Calculated properties

Q: What does r2SCAN give for Si: silicon with 3 B added and 2 Si removed, in charge state −1, structure 1fcb0b?
A: The energy from the start is -1.11 eV.

Task: estimate the VASP (PBEsol with hybrid band edges) result for WS2 with 17% WSe2, doped with 10^20.49 cm⁻³ Nb, grown at 1100 °C with anion share 0.9.
Answer: log10 of the holes per cm³ 20.49 and supersaturation -0.0697 eV